{"formula": "C1 F2 O1 S1", "sg": "P21/c, #14", "case": "-0.75% (010) biaxial strain", "xc": "HSE06+D3", "computed VBM–CBM gap [eV]": 4.98}
{"formula": "RhAg6", "sg": "I4/mmm", "xc": "PET-OMat-S (machine-learned potential)", "cell volume per atom [Å³/atom]": 17.2}
{"formula": "stannite-type Cu2CdGeTe4", "case": "+1% [001] uniaxial strain", "xc": "GAM", "strain energy Es [meV atom⁻¹]": 0.254, "longitudinal stress in uniaxial tension (+) or compression (−) [GPa]": 0.311}
{"formula": "Na2IrF6 (sodium hexafluoroiridate(IV))", "sg": "P-31m, #162", "case": "at 5 gigapascals", "xc": "r2SCAN+rVV10", "magnetic moment per atom [μ_B/atom]": 0.11}
{"formula": "B1 Li1 Mg1 N2", "sg": "I-4m2, #119", "xc": "TASK", "conduction-band effective mass [m0]": 0.51}
{"formula": "Au2 Ni1 Sn1", "sg": "P4/nmm, #129", "xc": "GGA-PBEsol", "second-order elastic constant C33 [GPa]": 155.1, "second-order elastic constant C44 [GPa]": 5.65, "VRH Poisson's ratio": 0.455, "longitudinal acoustic velocity (polycrystalline average) [km/s]": 3.353, "polycrystalline transverse sound velocity [km/s]": 0.961, "Debye temperature from elastic wave velocities [K]": 128.5}
{"formula": "NiPt2AgAl4", "sg": "Pmmm", "xc": "mBEEF", "DOS within ~0.2 eV of EF [states/eV per atom]": 0.281}
{"formula": "Be1 Cu4 Ge2 Se6 Te2 Zn1", "sg": "Pm, #6", "case": "+0.8% (001) biaxial strain", "xc": "BEEF-vdW", "computed VBM–CBM gap [eV]": 0.00}
{"formula": "Fe4 Ga1 Ti3", "sg": "P4/mmm, #123", "case": "(001) in-plane biaxial strain of +4.5%, no out-of-plane cell relaxation", "xc": "r²SCAN", "average nearest-neighbor distance [Å]": 2.591, "d_min(Ga–first shell) [Å]": 2.580, "longest Ga bond length in the first coordination shell [Å]": 3.062}
{"formula": "Cd2 Se3 Sn2 Te1", "sg": "C2/m, #12", "case": "at 0.5 gigapascals", "xc": "HSE", "computed VBM–CBM gap [eV]": 0.00}
{"formula": "Hf1 S2 Se2 Sn1", "sg": "Cm, #8", "xc": "r2SCAN+D3(BJ)", "DOS within ~0.2 eV of EF [states/eV per atom]": 0.081}
{"formula": "Pt2 S5 Se1 Ti1", "sg": "P3m1, #156", "case": "+1% (0001) biaxial strain", "xc": "r2SCAN+D3(BJ)", "strain energy Es [meV atom⁻¹]": 2.267, "half-trace of the in-plane stress tensor (compression negative) [GPa]": 1.956}
{"formula": "C3 Nb2 Ta2 Ti2", "sg": "C2/m, #12", "case": "-0.75% [100] uniaxial strain", "xc": "GGA-PBEsol", "cell volume per atom [Å³/atom]": 13.4}
{"formula": "Co6 Mn1 Ti1", "sg": "P4/mmm, #123", "xc": "r²SCAN", "remark": "doubtful", "computed VBM–CBM gap [eV]": 0.00}
{"formula": "W4V3", "sg": "R-3m", "xc": "SevenNet-0 (machine-learned potential)", "formation energy per atom [eV/atom]": -0.19}
{"formula": "Ge7 Nb10", "sg": "P-31m, #162", "xc": "r²SCAN", "second-order elastic constant C33 [GPa]": 334.3, "second-order elastic constant C44 [GPa]": 80.08, "VRH Poisson's ratio": 0.278, "longitudinal acoustic velocity (polycrystalline average) [km/s]": 6.123, "polycrystalline transverse sound velocity [km/s]": 3.394, "Debye temperature from elastic wave velocities [K]": 440.1}